MgO, complex of a B-for-Mg substitution and a N-for-O substitution, charge +1, spin 1/2, about Cs symmetry, nucleus: O with 5 Mg at 1.99 to 2.06 Å, 2.9 Å from the atom with the most spin, mean of 2 alike / PBEsol on HSE06 geometries (remark: this charge is never the stable one) / isotropic ¹⁷O hyperfine coupling a -3.15 MHz / axial ¹⁷O hyperfine coupling b (A∥ = a + 2b) -8.86 MHz / quadrupole coupling eQVzz/h of ¹⁷O 0.58 MHz / net spin on the atom (in its Voronoi cell) 0.056 electrons
Mo2C [Pbcn, orthorhombic], O hopping between interstitial positions / r²SCAN+rVV10 on rescaled r²SCAN geometries (remark: not checked against measurements; the lowest interstitial has a host atom off its site, which may take a high barrier to reach; in the undisturbed crystal it would dissolve less, bind to vacancies more strongly and perhaps move faster; reaching this path from the most stable site may cost more) / migration barrier for diffusion in three dimensions (without zero-point energy) 2.05 eV / migration barrier for diffusion in three dimensions (with zero-point energy from r2SCAN) 2.01 eV
fcc Cu Σ5(310)[001] STGB (Mo on a host site at the boundary), Mo boundary coverage Γ = 1/(0.20 nm²), extension normal to the boundary at 0 K with the in-plane lattice clamped, bicrystal with 40 sites, least width 3.6 Å and 12 Å between adjacent boundaries, its length with clean boundaries defining zero strain / DFT (r2SCAN) / distance between the Cu-Cu neighbours that the load stretches most (at the highest stress) 2.93 Å / radius of the largest void, to the nearest nucleus (at the highest stress) 2.2 Å / largest lateral slip between neighbouring atoms (at the highest stress) 0.1 Å
bare monoclinic ZrO2(001), ordered monolayer of the alcohol C18H38O (R-OH → RO* + H*, R = octadecyl, H* on a surface anion) / r²SCAN+rVV10 on rev-vdW-DF2 geometries (remark: not checked against measurements; the surface may rebuild to a lower form; a small difference, which magnifies errors) / reaction energy per added molecule (on going from 2.48 to 3.73 per nm², negative if favourable) -3.6 eV
gas-phase dissociative ionization e⁻ + CoH(cod) → CoH + cod⁺ + 2 e⁻, cod: 1,5-cyclooctadiene / PBE0-D3(BJ)//ωB97X-D3(BJ) (remark: not checked against measurements; a ground state's spin is unsure) / thermochemical threshold energy at 0 K 10.02 eV
product complex of the gas-phase protolysis Rh(C2H4)2Cp + PH3 → Rh(C2H4)2(PH2) + CpH, spin multiplicity 1 / ωB97M-V//ωB97X-D3(BJ) (remark: not checked against measurements) / enthalpy at 298 K relative to the separated reactants 39.1 kJ/mol
amorphous In-Zn-O with In:Zn = 1:3, Zn atom (neighbours O at 1.94, 1.96 and 2.10 Å; H at 1.57 Å; nearest metal Zn at 2.82 Å; 1.57 Å from the defect) at an O vacancy with one H 4.1 Å away (charge -1; as H on metal; the missing O was bonded to 1 In and 3 Zn; the metals nearest to the vacant site are In at 1.4 Å, Zn at 1.8 Å, Zn at 2.1 Å, Zn at 2.7 Å and Zn at 3.3 Å) / HSE06 ΔSCF on r²SCAN geometries (remark: not checked against measurements; a learned potential made the glass; it may ionize in a larger cell; metals trap two of the electrons, and in HSE06 such forms are almost never as stable as charge +1; without the cell's charged background, about 0.2 eV higher per unit of positive charge) / core-level Zn 2p binding-energy shift (relative to its element's mean in the defect-free film) -0.09 eV
alpha-GeSe [Pnma, orthorhombic], Pt interstitial defect / DD-RSH-CAM (remark: this charge state isn't settled) / distance from the Pt atom to its nearest neighbour, Ge (charge +2) 2.41 Å / distance from the Pt atom to its nearest neighbour, Se (charge 0) 2.39 Å